Computed values

* orpiment (diarsenic trisulfide), (010)-oriented surface: r²SCAN+rVV10 surface energy 0.17 J/m²
* ThCr₂Si₂ (I4/mmm): r²SCAN formation energy -0.57 eV per atom
* Cu2S (P43212): derived from AMSET without the carriers' screening of phonons (r²SCAN's bands fitted to HSE06's, with spin-orbit coupling), and from the phonons' Boltzmann equation (r²SCAN) peak figure of merit with holes at 600 K for the lattice scaled from 300 K 1.893
* CaF2-type nickel disilicide(111), NM calculation: PBEsol work function 4.61 eV [experiment: NiSi2 (Fm-3m): work function = 5.03 eV]
* Bi2MoO6 (Pca21): r²SCAN with the gap of HSE06, with independent particles highest principal long-wave refractive index 2.43, energy of the single oscillator that stands for its dispersion 6.7 eV
* Y₃Au₄Ga₇ (Immm): r²SCAN highest vibration at Γ, without the longitudinal shift 213 cm⁻¹, lowest optical vibration 39 cm⁻¹, frequency of Y in step with its own copies 119.2 cm⁻¹
* La₂InSb₄ (P4̄m2): r²SCAN+rVV10 bulk modulus 56 GPa
* Sc₅Pd₂ (Cccm): r²SCAN volume 20.8 Å³ per atom